the elementary step H<sub>2</sub>* + F* ⟶ HF* + H* on F-precovered Ir(211) at 14.6 F per nm² (1.09 nm² cell) was studied in harmonic transition-state theory on r2SCAN+rVV10//rev-vdW-DF2 (remark: the same calculation in rev-vdW-DF2 missed its lab check on clean surfaces' barriers; an adsorbed state may be short-lived; the layer rearranges into a lower form than its reference; the layer has a lower arrangement that the search missed; the layer rearranges into a higher form than its reference, and a lower one may exist), where its log10 of the reverse rate constant in s⁻¹ at 300 °C, per site at unit coverages equals 1.0.

Within harmonic transition-state theory on rev-vdW-DF2, the reaction SiH3OC(CH3)(CHC(CH3)(O))* → SiH2OC(CH3)(CHC(CH3)(O))* + H* on Rh(100) (remark: this method missed its lab check on barriers; it probably has a faster way to split; no saddle, as the path falls straight to the products; a reactant or product has no intact minimum; further bonds break past the saddle) is found to have a log10 of the reverse rate constant in s⁻¹ at 300 °C, per site at unit coverages of -9.2.

Within harmonic transition-state theory on RPBE//rev-vdW-DF2, the surface reaction between Al(CH<sub>3</sub>)<sub>3</sub>Cl* and WO<sub>2</sub>Cl* giving Al(CH<sub>3</sub>)<sub>2</sub>Cl* and WO<sub>2</sub>(CH<sub>3</sub>)Cl* on tungsten (110) (remark: only an estimate, as no saddle converged) is found to have a log10 of the reverse rate constant in s⁻¹ at 300 °C, per site at unit coverages of -0.8.

Within harmonic transition-state theory on rev-vdW-DF2, the decomposition of Rh(C<sub>2</sub>H<sub>4</sub>)<sub>2</sub>* to Rh(C<sub>2</sub>H<sub>4</sub>)* + C<sub>2</sub>H<sub>4</sub>* on AlCl-covered Al/Rh-terminated RhAl(110) at 5.9 AlCl/nm² (1.01 nm² cell) (remark: this method missed its lab check on clean surfaces' barriers; an adsorbed state may be short-lived; the barrier may be too high, as the path starts above the reactants' lowest state; the layer rearranges into a higher form than its reference, and a lower one may exist; the barrier may be too low, as DFT didn't follow the whole path) is found to have a log10 of the reverse rate constant in s⁻¹ at 300 °C, per site at unit coverages of -17.3.

Within harmonic transition-state theory on rev-vdW-DF2, the reaction SiHCl3* → SiHCl2* + Cl* on Si-terminated C54-TiSi2(111) precovered with 3.7 N(CH3)2 per nm² (1.36 nm² cell) (remark: this method missed its lab check on clean surfaces' barriers; the layer rearranges into a higher form than its reference, and a lower one may exist; the barrier may be too high, as the path starts above the reactants' lowest state; the surface itself rearranges; only an estimate, as no saddle converged) is found to have a log10 of the reverse rate constant in s⁻¹ at 300 °C, per site at unit coverages of -0.1.

Within harmonic transition-state theory on rev-vdW-DF2, the elementary step Ru(CH<sub>3</sub>CH(CH<sub>2</sub>)CH<sub>3</sub>)Cl(CO)<sub>3</sub>* → RuCl(CO)<sub>3</sub>* + CH<sub>3</sub>CH(CH<sub>2</sub>)CH<sub>3</sub>* over Al–Ru-terminated RuAl(110) (remark: this method missed its lab check on barriers; only an estimate, as no saddle converged) is found to have a log10 of the reverse rate constant in s⁻¹ at 300 °C, per site at unit coverages of -6.0.

Within harmonic transition-state theory on rev-vdW-DF2, the fragmentation of adsorbed Mo(OH)Cl<sub>4</sub> into MoCl<sub>4</sub> and OH adspecies on Si-terminated Mo<sub>5</sub>Si<sub>3</sub>(110) (remark: this method missed its lab check on barriers; a bond is so stretched that an adsorbate may be little more than its pieces) is found to have a log10 of the reverse rate constant in s⁻¹ at 300 °C, per site at unit coverages of 6.4.

the conversion of Ta(CH<sub>3</sub>O)<sub>4</sub>(NH<sub>2</sub>)* to Ta(CH<sub>3</sub>OH)(CH<sub>3</sub>O)<sub>3</sub>(NH)* on N-terminated ε-TaN(10-11) was studied in harmonic transition-state theory on optB88-vdW//rev-vdW-DF2 (remark: the same calculation in rev-vdW-DF2 missed its lab check on barriers), where its log10 of the reverse rate constant in s⁻¹ at 300 °C equals 6.9.

the elementary step H<sub>2</sub>* → 2 H* on the Al-terminated (110) surface of Al<sub>3</sub>Ta bearing 6.5 preadsorbed I per nm² (1.4 nm² cell) was studied in harmonic transition-state theory on rev-vdW-DF2 (remark: this method missed its lab check on clean surfaces' barriers; the surface itself rearranges; the layer rearranges into a lower form than its reference; the layer has a lower arrangement that the search missed; the layer rearranges into a higher form than its reference, and a lower one may exist; the saddle is mainly another motion than the bond's breaking), where its log10 of the reverse rate constant in s⁻¹ at 300 °C, per site at unit coverages equals 3.7.

Within harmonic transition-state theory on optB88-vdW//rev-vdW-DF2, the reaction Ni(tmeda)Cl2* + Al(CH3)2* → Ni(tmeda)Cl* + Al(CH3)2Cl* on Ni(111) (tmeda: tetramethylethylenediamine) (remark: the same calculation in rev-vdW-DF2 missed its lab check on barriers; a bond is so stretched that an adsorbate may be little more than its pieces; a pose with a barely broken bond is lower; the path may rise further; only an estimate, as no saddle converged) is found to have a log10 of the reverse rate constant in s⁻¹ at 300 °C, per site at unit coverages of 5.3.

SiH<sub>2</sub>I<sub>2</sub>(ads) → SiHI<sub>2</sub>(ads) + H(ads) on Si-terminated NbSi<sub>2</sub>(10-12), CH<sub>3</sub>-precovered at 7.8 nm⁻² (1.53 nm² cell) was studied in harmonic transition-state theory on rev-vdW-DF2 (remark: this method missed its lab check on clean surfaces' barriers; the surface itself rearranges; the layer rearranges into a higher form than its reference, and a lower one may exist; an adsorbate has partly split; may include a further rebuilding of the surface), where its log10 of the reverse rate constant in s⁻¹ at 300 °C, per site at unit coverages equals -0.3.

the decomposition of adsorbed SiF<sub>2</sub>I<sub>2</sub> to adsorbed SiF<sub>2</sub>I and adsorbed I on the silicon-terminated (10-11) face of hexagonal MoSi<sub>2</sub> was studied in harmonic transition-state theory on optB88-vdW//rev-vdW-DF2 (remark: the same calculation in rev-vdW-DF2 missed its lab check on barriers; the surface itself rearranges), where its log10 of the reverse rate constant in s⁻¹ at 300 °C, per site at unit coverages equals -2.7.